At the r2SCAN level, an In atom (with a share of the trapped electrons; neighbours O at 2.09, 2.12, 2.14 and 2.23 Å; nearest metal In at 2.77 Å; 5.63 Å from the defect) at interstitial H (charge -1; as a hydroxyl; nearest metals Zn at 2.4 Å, Zn at 2.4 Å, Ga at 2.5 Å, In at 2.9 Å and Ga at 2.9 Å) in low-density a-InGaZnO4 (ρ = 5.53 g/cm³) (remark: such values missed their lab check, which had only other elements; a learned potential made the glass; metals trap two of the electrons, and in HSE06 such forms are almost never as stable as charge +1; includes a lasting rearrangement of the glass) shows a ¹¹⁵In quadrupole coupling C_Q (eQV_zz/h) of 396 MHz and a quadrupolar asymmetry of 0.29.